First-principles data

CsBaSi2NH6F22 (P1)
functional: r2SCAN
volume: 14 Å³ per atom

Ag2TiNbS4 (Pmmn)
functional: r²SCAN+rVV10
density: 5.34 g/cm³
energy above competing phases: 61 meV/atom
cohesive energy: 4.77 eV/atom

B17C5 (P1)
functional: r2SCAN
shear modulus: 233 GPa
Young's modulus: 535 GPa

ScW2N5 (P21/c)
functional: r2SCAN
net moment: 0.0 μB per atom

gamma-CuI (F-43m), (110) surface
functional: r2SCAN
surface energy: 0.1 J/m²

Fe7As16 (C2/m)
functional: r2SCAN
largest atomic moment: 0.93 μB
magnetisation: 0.00 T
size of the spin polarisation at Fermi level: 0.00 %

BaWC2 (Cmce)
functional: r²SCAN+rVV10
density: 7.25 g/cm³
cohesive energy: 6.43 eV/atom
states at Fermi level: 0.048 per eV per atom

GdGaO2 (R-3m)
functional: r2SCAN
volume: 16 Å³ per atom

K2TiTaS4 (P6_3/mmc), double counting: fixed, bands: pbesol, kelvin: 600
functional: PBEsol+DMFT at 600 K with a fixed double counting
magnetic ions' share of the states at the poorer edge of the gap by DMFT, taken as 0 if there is no gap or a wide band sets it: 0.00 %

vanadium(IV) oxide(B)
functional: HSE06
remark: the magnetic order is undecided
largest atomic moment: 0.80 μB
magnetisation: 0.00 T
lead of parallel spins over the best other order: -1 meV per magnetic atom

Sb2SiS5 (P-1)
functional: r²SCAN+rVV10
energy of formation: -0.5 eV per atom

MgGaAsPo (R3m), (01-18) face
functional: r2SCAN
surface energy: 0.3 J/m²